{"compound": "monoclinic YLuSc2Ta4O16", "space_group": "C2", "method": "HSE06", "remark": "doubtful: it includes the strain energy of another functional's geometry", "energy of mixing ΔE_mix (reference states: LuScTa2O8 and YScTa2O8, both in space group C2) [meV per atom]": 0.094}